Computed values

crystal & system & theory & remark & ⁷¹Ga quadrupole coupling constant (C_Q) [MHz] & EFG asymmetry parameter η \\
\hline
amorphous Ga-Zn oxide (Ga:Zn = 2:1) & Ga atom (neighbours O at 1.83, 1.85 and 1.95 Å; H at 1.52 Å; nearest metal Ga at 2.72 Å; 1.52 Å from the defect) at an O vacancy holding two H (charge 0; as two H on metals; the missing O was bonded to 3 Ga; nearest metals Ga at 1.8 Å, Ga at 2.1 Å, Ga at 2.2 Å, Zn at 3.4 Å and Ga at 3.5 Å) & LAK on r2SCAN geometries & such values missed their lab check; a learned potential made the glass & -34.3 & 0.85 \\
amorphous In-Ga-Zn oxide (In:Ga:Zn = 2:3:1) & Ga atom (bonded to 6 O; 3.31 Å from the defect) at interstitial H (charge -1; as H on metal; nearest metals Ga at 1.5 Å, Ga at 2.4 Å, Ga at 2.8 Å, Ga at 3.1 Å and Ga at 3.3 Å) & r²SCAN & such values missed their lab check; a learned potential made the glass; usually not the lowest form at this charge; includes a lasting rearrangement of the glass & -13.0 & 0.26 \\
amorphous In-Ga oxide (In:Ga = 1:5) & Ga atom (bonded to 5 O at 1.90 to 2.02 Å), defect-free, quenched sample 5 & r²SCAN & such values missed their lab check; a learned potential made the glass & 14.4 & 0.20 \\
Ga$_{2}$O$_{3}$ in the amorphous state & Ga atom (bonded to 5 O; to 4 O without the defect; 2.85 Å from the defect) at interstitial H (charge -1; as a hydroxyl; nearest metals Ga at 2.4 Å, Ga at 2.5 Å, Ga at 2.6 Å, Ga at 2.6 Å and Ga at 2.9 Å) & r²SCAN & such values missed their lab check; a learned potential made the glass; metals trap two of the electrons; includes a lasting rearrangement of the glass; the sign means little, as η is near 1 & 7.9 & 0.94 \\